{"compound": "SiO2 on relaxed Si0.75Ge0.25(001)", "system": "O atom (bonded to 2 Si at 1.62 to 1.68 Å with an angle of 116°; 3.0 Å from the defect's centre; 0.4 Å into the amorphous SiO2 from the interface) at a Ge dangling bond (backed by two Si and one Ge) (charge 0; spin moment 1 μB; 1.4 Å into the Si0.75Ge0.25 from the interface) in a stack", "method": "PBEsol ΔSCF on HSE06 geometries", "remark": "atoms' shifts narrowly missed their lab check; one small model of the interface; the alloy is an ordered stand-in", "initial-state O 1s binding energy shift relative to the same atom in the defect-free structure [eV]": 0.01, "final-state (screening) contribution to the O 1s binding energy shift relative to the same atom in the defect-free structure [eV]": -0.04}
{"compound": "clean (0001) surface of hexagonal La2O3", "system": "O atom (bonded to C, and to La of the surface; accepting an H bond from O) of intact adsorbed hexafluoroacetylacetone (enol), coverage = 0.83/nm2", "method": "r²SCAN ΔSCF on r²SCAN+rVV10 geometries", "remark": "not checked against measurements", "initial-state part of the O 1s shift (relative to O bonded to C in gaseous Hhfac) [eV]": -1.78}
{"compound": "silanol-terminated SiO2 (α-cristobalite, (101) face) with 4.9 single ≡Si–OH sites per nm²", "system": "O atom (in C4H12NO3Si; bonded to H and O; accepting an H bond from O, donating an H bond to O) of the adsorbed product of the step O-SiH2(NHtBu)* + O3 → O-SiH(NHtBu)(OOOH)* (earlier: SiH2(NHtBu)2 binds at O-H and loses NHtBu as tBuNH2), coverage = 0.61/nm2", "method": "r²SCAN ΔSCF on r²SCAN+rVV10 geometries", "remark": "its lab check passed, but had no case like this; the product may have lower forms", "O 1s initial-state shift vs. the substrate line [eV]": 1.74}
{"compound": "β-Si3N4(10-10) termination carrying 4.5 NH2 + 4.5 NH per nm²", "system": "O atom (in O2; bonded to O; accepting an H bond from N) of reacted O3 (split into H2NO (with NH2 from the slab, with no bond to the surface) and O2 (on Si)), coverage = 0.76/nm2", "method": "r²SCAN ΔSCF on r²SCAN+rVV10 geometries", "remark": "not checked against measurements; other products may be lower", "initial-state part of the O 1s shift (relative to O bonded to 2 O in gaseous O3) [eV]": -7.23}
{"compound": "Al2O3 film on the Al0.25Ga0.75N(0001) substrate", "system": "O atom (bonded to 2 Al at 1.82 to 1.83 Å and 1 Ga at 1.95 Å; 2.5 Å from the defect's centre; 1.0 Å into the amorphous Al2O3 from the interface at the Ga face (0001) of Al0.25Ga0.75N) at an O vacancy (charge +1; spin moment 1 μB; 3.0 Å into the amorphous Al2O3 from the interface at the Ga face (0001) of Al0.25Ga0.75N) in a stack", "method": "PBEsol ΔSCF on HSE06 geometries", "remark": "atoms' shifts narrowly missed their lab check; one small model of the interface; the glass has partly ordered", "O 1s core-level shift in the initial-state approximation, relative to the average for atoms inside the amorphous Al2O3 in the absence of the defect [eV]": 0.56, "screening contribution to the O 1s binding-energy shift with respect to the average inside the a-Al2O3 without the defect [eV]": -0.68}
{"compound": "bare GaAs(110)", "system": "O atom (bonded to 2 O) of intact adsorbed O3, coverage 0.74 per nm²", "method": "r²SCAN ΔSCF on r²SCAN+rVV10 geometries", "remark": "not checked against measurements; at best metastable, as a reacted form is lower; a bond of the surface opens", "initial-state part of the O 1s shift (relative to O bonded to 2 O in gaseous O3) [eV]": -4.48}
{"compound": "α-Al2O3 (0001) (hydroxylated, bridging OH: 15.3 nm⁻²)", "system": "O atom (bonded to C and Ti; accepting 2 H bonds from O; one of 4 alike) of intact adsorbed Ti(OiPr)4, coverage = 0.73/nm2", "method": "r²SCAN ΔSCF on r²SCAN+rVV10 geometries", "remark": "not checked against measurements", "initial-state part of the O 1s shift (relative to O bonded to C and Ti in gaseous Ti(OiPr)4) [eV]": 0.13}
{"compound": "zircon (ZrSiO4)", "system": "V(O)-V(Zr) associate, charge 0, atom: O with 1 O at 1.49 Å and 1 Si at 1.70 Å, 1.9 Å from the defect", "method": "r²SCAN ΔSCF", "remark": "such values missed their lab check", "O 1s initial-state CLS vs. defect-free bulk [eV]": 2.01}
{"compound": "Cl:Si0.5Ge0.5(100)-(2×1) with both atoms of every dimer singly Cl-terminated", "system": "O atom (bonded to O, and to Si of the surface; O-O 1.51 Å, O-surface Si 1.66 Å) of intact adsorbed O2, coverage = 0.82/nm2", "method": "r²SCAN ΔSCF on r²SCAN+rVV10 geometries", "remark": "not checked against measurements; one random arrangement of the alloy; at best metastable, as a reacted form is lower; a bond of the surface opens", "initial-state part of BE(O 1s) − BE(1s of O bonded to 2 H in H2O gas) [eV]": 2.98}